{"compound": "NiZn2Te3", "space_group": "Imm2", "method": "MACE-MPA-0 (machine-learned potential)", "bulk modulus B0 [GPa]": 47}
{"compound": "Ba2OI2", "space_group": "No. 72", "method": "MACE-MPA-0 (machine-learned potential)", "bulk modulus B0 [GPa]": 23}
{"compound": "TiSiC2", "space_group": "No. 156", "method": "PET-OMAD-S (machine-learned potential)", "bulk modulus B0 [GPa]": 182}
{"compound": "Sc2LaS4I", "space_group": "No. 123", "system": "in the unit cell of LaSc2S4Br", "method": "r2SCAN meta-GGA", "bulk modulus B0 [GPa]": 63}
{"compound": "antifluorite Mg2Ge", "space_group": "Fm-3m", "method": "PET-OMAD-S (machine-learned potential)", "bulk modulus B0 [GPa]": 49, "measured": "bulk modulus 54.6 GPa (Voigt average from measured stiffnesses)"}
{"compound": "Al3NiIrRu", "space_group": "No. 99", "method": "MACE-MPA-0 (machine-learned potential)", "bulk modulus B0 [GPa]": 198}
{"compound": "Hg3Zn5S8", "space_group": "P3m1", "method": "MACE-MPA-0 (machine-learned potential)", "bulk modulus B0 [GPa]": 60}
{"compound": "AlGa5As6", "space_group": "No. 146", "method": "GGA-PBE", "bulk modulus B0 [GPa]": 62}